DFT results

## Be3 Si1 V2 [#166]
r2SCAN results
magnetic moment per atom: 0.00 μ_B/atom

## germanium diarsenide (GeAs2) [#62]
r2SCAN+rVV10 results
magnetic moment per atom: 0.00 μ_B/atom

## V2Ni2Ga2Ge7 [Imm2], (010) surface, no spin
r2SCAN results
work function φ: 4.54 eV

## Li2 Ni1 O4 Sn1 [#10], temperature: 300, grain: 20, mass of: Li, mass: 1.0
Boltzmann equation in r2SCAN, with Li's mass set to 1 results
remark: without scattering by spins
directionally averaged κ_L at room temperature from the r2SCAN phonon BTE with one element's mass altered: 6.27 W m-1 K-1
maximum directional κ_L at room temperature from the r2SCAN phonon Boltzmann transport equation with one element's mass modified: 9.27 W m-1 K-1
lattice thermal conductivity along the least conductive direction at room temperature (BTE, r2SCAN, one element's atomic mass modified): 3.31 W m-1 K-1
κ_lat anisotropy ratio (max/min) at room temperature from the r2SCAN phonon BTE with mass substitution on a single element: 2.80
orientationally averaged lattice thermal conductivity κ_l at room temperature with monoisotopic elements and mass substitution on one species (Peierls–Boltzmann equation, r2SCAN): 6.36 W m-1 K-1
lattice thermal conductivity along the a axis at room temperature from the Boltzmann transport equation in r2SCAN with the atomic mass of one element changed: 6.21 W m-1 K-1